* BaAg2SiTe4(010) (I222): the study of adsorption in HSE06 (starting from r2SCAN+rVV10's structures) hybrid-DFT (HSE06) adsorption energy for *O 0.73 eV, hybrid-DFT (HSE06) adsorption energy for *S 0.30 eV, E_ads(O) − E_ads(S) (HSE06) 0.43 eV
* Ta2V3C4(31-2) (C2/m): the study of adsorption in HSE06 (starting from r2SCAN's structures) hybrid-DFT (HSE06) adsorption energy for *O -1.353 eV
* Y2B4C(001) (Pbam): the study of adsorption in HSE06 (starting from r2SCAN's structures) hybrid-DFT (HSE06) adsorption energy for *O -3.073 eV
* Sc2TiN3 (I4/mmm), (001) surface: the study of adsorption in HSE06 (starting from r2SCAN's structures) hybrid-DFT (HSE06) adsorption energy for *O 0.184 eV
* Sc4NiRh3(104) (P4/mmm): the study of adsorption in HSE06 (starting from r2SCAN's structures) hybrid-DFT (HSE06) adsorption energy for *O -2.29 eV, hybrid-DFT (HSE06) adsorption energy for *N -2.21 eV, E_ads(N) − E_ads(O) (HSE06) 0.078 eV
* CuGa2AsS2 (I-4m2), (001) surface: the study of adsorption in HSE06 (starting from r2SCAN's structures) hybrid-DFT (HSE06) adsorption energy for *O 2.13 eV, hybrid-DFT (HSE06) adsorption energy for *S 1.38 eV, E_ads(O) − E_ads(S) (HSE06) 0.75 eV
* Si2BP(102) (I-42d), slab: large: the study of adsorption in HSE06 (starting from r2SCAN's structures) hybrid-DFT (HSE06) adsorption energy for *O -1.15 eV
* B2 NiGa(110) (Pm-3m): the study of adsorption in HSE06 (starting from r2SCAN's structures) hybrid-DFT (HSE06) adsorption energy for *O 0.84 eV, hybrid-DFT (HSE06) adsorption energy for *N 1.36 eV, E_ads(N) − E_ads(O) (HSE06) 0.52 eV
* MgTi3N4(100) (Pm-3m): the study of adsorption in HSE06 (starting from r2SCAN's structures) (remark: on one of two sides that nearly tie) hybrid-DFT (HSE06) adsorption energy for *O -0.019 eV
* Ti3N2(001) (Immm): the study of adsorption in HSE06 (starting from r2SCAN's structures) hybrid-DFT (HSE06) adsorption energy for *O -2.892 eV
* tetragonal tungsten disilicide(001) (I4/mmm): the study of adsorption in HSE06 (starting from r2SCAN's structures) hybrid-DFT (HSE06) adsorption energy for *O -0.287 eV
* MgHg2Te3(010) (Cc): the study of adsorption in HSE06 (starting from r2SCAN+rVV10's structures) hybrid-DFT (HSE06) adsorption energy for *O 1.51 eV, hybrid-DFT (HSE06) adsorption energy for *S 0.58 eV, E_ads(O) − E_ads(S) (HSE06) 0.93 eV
* PtGeSe(100) (Pca21): the study of adsorption in HSE06 (starting from r2SCAN+rVV10's structures) hybrid-DFT (HSE06) adsorption energy for *O 1.53 eV, hybrid-DFT (HSE06) adsorption energy for *S -0.39 eV, E_ads(O) − E_ads(S) (HSE06) 1.93 eV
* Th2Ni5Rh5(120) (Pmmm): the study of adsorption in HSE06 (starting from r2SCAN's structures) hybrid-DFT (HSE06) adsorption energy for *O -0.57 eV, hybrid-DFT (HSE06) adsorption energy for *N -0.84 eV, E_ads(N) − E_ads(O) (HSE06) -0.262 eV
* Ca6Pd5(001) (I4/mmm), slab: large: the study of adsorption in HSE06 (starting from r2SCAN's structures) hybrid-DFT (HSE06) adsorption energy for *O -2.06 eV
* MgSiAsP(102) (I212121): the study of adsorption in HSE06 (starting from r2SCAN's structures) hybrid-DFT (HSE06) adsorption energy for *O 0.04 eV, hybrid-DFT (HSE06) adsorption energy for *S -0.47 eV, E_ads(O) − E_ads(S) (HSE06) 0.51 eV
* chalcopyrite-type BeSiP2(110): the study of adsorption in HSE06 (starting from r2SCAN's structures) hybrid-DFT (HSE06) adsorption energy for *O 0.10 eV, hybrid-DFT (HSE06) adsorption energy for *S -0.12 eV, E_ads(O) − E_ads(S) (HSE06) 0.22 eV
* CdAl4As4S(11-20) (R3m): the study of adsorption in HSE06 (starting from r2SCAN's structures) hybrid-DFT (HSE06) adsorption energy for *O 0.34 eV, hybrid-DFT (HSE06) adsorption energy for *S -0.09 eV, E_ads(O) − E_ads(S) (HSE06) 0.43 eV
* Pr2Al2Ge(010) (Immm): the study of adsorption in HSE06 (starting from r2SCAN's structures) hybrid-DFT (HSE06) adsorption energy for *O -2.475 eV
* Ge4Te3Se(010) (P2/c): the study of adsorption in HSE06 (starting from r2SCAN+rVV10's structures) hybrid-DFT (HSE06) adsorption energy for *O 1.58 eV
* Cu6TaNbTe8(001) (P-4m2): the study of adsorption in HSE06 (starting from r2SCAN+rVV10's structures) (remark: on one of two sides that nearly tie) hybrid-DFT (HSE06) adsorption energy for *O 1.53 eV, hybrid-DFT (HSE06) adsorption energy for *S 0.59 eV, E_ads(O) − E_ads(S) (HSE06) 0.94 eV
* Nd2SiP(010) (Cmcm): the study of adsorption in HSE06 (starting from r2SCAN's structures) hybrid-DFT (HSE06) adsorption energy for *O -1.01 eV, hybrid-DFT (HSE06) adsorption energy for *S -2.39 eV, E_ads(O) − E_ads(S) (HSE06) 1.38 eV
* trigonal V6C5(2-1-14): the study of adsorption in HSE06 (starting from r2SCAN's structures) hybrid-DFT (HSE06) adsorption energy for *O -0.598 eV
* SmNbSi (P4/nmm), (001) surface, slab: large: the study of adsorption in HSE06 (starting from r2SCAN's structures) hybrid-DFT (HSE06) adsorption energy for *O -1.434 eV
* Cr3AlC2(10-10) (P63/mmc): the study of adsorption in HSE06 (starting from r2SCAN's structures) hybrid-DFT (HSE06) adsorption energy for *O -1.358 eV
* HfMoN(100) (P4/nmm): the study of adsorption in HSE06 (starting from r2SCAN's structures) hybrid-DFT (HSE06) adsorption energy for *O -2.114 eV
* ZrTa2C2(01-15) (R-3m): the study of adsorption in HSE06 (starting from r2SCAN's structures) hybrid-DFT (HSE06) adsorption energy for *O -2.762 eV
* La10S19 (P42/n), (001) surface: the study of adsorption in HSE06 (starting from r2SCAN+rVV10's structures) hybrid-DFT (HSE06) adsorption energy for *O 1.32 eV, hybrid-DFT (HSE06) adsorption energy for *S 0.30 eV, E_ads(O) − E_ads(S) (HSE06) 1.02 eV
* Ta6W3Re(10-2) (P21/m): the study of adsorption in HSE06 (starting from r2SCAN's structures) hybrid-DFT (HSE06) adsorption energy for *O -2.505 eV
* Hf4AlC3(0001) (P63/mmc): the study of adsorption in HSE06 (starting from r2SCAN's structures) hybrid-DFT (HSE06) adsorption energy for *O -3.592 eV
* AuGeAs(100) (C2): the study of adsorption in HSE06 (starting from r2SCAN+rVV10's structures) hybrid-DFT (HSE06) adsorption energy for *O 1.28 eV, hybrid-DFT (HSE06) adsorption energy for *S 0.07 eV, E_ads(O) − E_ads(S) (HSE06) 1.21 eV
* W3Al2GeSi3(201) (C2): the study of adsorption in HSE06 (starting from r2SCAN's structures) hybrid-DFT (HSE06) adsorption energy for *O -1.164 eV